{"compound": "Zr2Co2Sn", "system": "(100) film, about 11 Å thick (on the ordered crystal's own axes), with Fe for the outermost Co", "method": "PBEsol+DMFT", "highest long-lived on-site d-electron moment in the paramagnetic (PM) phase [Bohr magnetons]": 1.163, "largest instantaneous d-electron local moment [Bohr magnetons]": 2.044, "quasiparticle mass enhancement": 1.752}
{"compound": "ScTiCu4Al2(110) surface", "space_group": "I4_1/amd", "system": "4.3 Å film", "method": "PBEsol+DMFT", "highest long-lived on-site d-electron moment in the paramagnetic (PM) phase [Bohr magnetons]": 0.606, "largest instantaneous d-electron local moment [Bohr magnetons]": 1.764, "quasiparticle mass enhancement": 1.310}
{"compound": "V2Ga", "system": "(110) surface slab, about 11 Å thick, with Al for the outermost Ga", "method": "PBEsol+DMFT", "highest long-lived on-site d-electron moment in the paramagnetic (PM) phase [Bohr magnetons]": 0.954, "largest instantaneous d-electron local moment [Bohr magnetons]": 2.146, "quasiparticle mass enhancement": 1.711}
{"compound": "V", "space_group": "Im-3m", "system": "Pt substituting for V, 12.5% Pt", "method": "PBEsol+DMFT", "highest long-lived on-site d-electron moment in the paramagnetic (PM) phase [Bohr magnetons]": 0.223, "largest instantaneous d-electron local moment [Bohr magnetons]": 1.913}
{"compound": "Mg2SiO4", "space_group": "P-3m1", "system": "point defect Pd_Si, 1 in 6", "method": "PBEsol+DMFT", "highest long-lived on-site d-electron moment in the paramagnetic (PM) phase [Bohr magnetons]": 0.000, "largest instantaneous d-electron local moment [Bohr magnetons]": 1.105}
{"compound": "PdNi7", "space_group": "P4/mmm", "system": "point defect Cu_Ni (site 2 of 4), 14.3% Cu", "method": "PBEsol+DMFT", "highest long-lived on-site d-electron moment in the paramagnetic (PM) phase [Bohr magnetons]": 0.416, "largest instantaneous d-electron local moment [Bohr magnetons]": 1.047}
{"compound": "1T-VSe2", "space_group": "P-3m1", "method": "PBEsol+DMFT", "highest long-lived on-site d-electron moment in the paramagnetic (PM) phase [Bohr magnetons]": 0.614, "largest instantaneous d-electron local moment [Bohr magnetons]": 1.928}
{"compound": "zinc-blende MnSe", "space_group": "F-43m", "method": "PBEsol+DMFT", "highest long-lived on-site d-electron moment in the paramagnetic (PM) phase [Bohr magnetons]": 4.816, "largest instantaneous d-electron local moment [Bohr magnetons]": 4.835}
{"compound": "Rb2NiCl5", "space_group": "I4mm", "system": "point defect Sr_Rb, 1 in 8", "method": "PBEsol+DMFT", "highest long-lived on-site d-electron moment in the paramagnetic (PM) phase [Bohr magnetons]": 1.576, "largest instantaneous d-electron local moment [Bohr magnetons]": 1.720}
{"compound": "CoNi2CuAl4", "space_group": "P4mm", "method": "PBEsol+DMFT", "highest long-lived on-site d-electron moment in the paramagnetic (PM) phase [Bohr magnetons]": 0.278, "largest instantaneous d-electron local moment [Bohr magnetons]": 1.326}
{"compound": "Zr6CoSe2", "space_group": "P31m", "method": "PBEsol+DMFT", "highest long-lived on-site d-electron moment in the paramagnetic (PM) phase [Bohr magnetons]": 0.104, "largest instantaneous d-electron local moment [Bohr magnetons]": 1.448}
{"compound": "CaNiO3", "space_group": "I4/mcm", "method": "PBEsol+DMFT", "highest long-lived on-site d-electron moment in the paramagnetic (PM) phase [Bohr magnetons]": 0.070, "largest instantaneous d-electron local moment [Bohr magnetons]": 1.216, "quasiparticle mass enhancement": 1.157}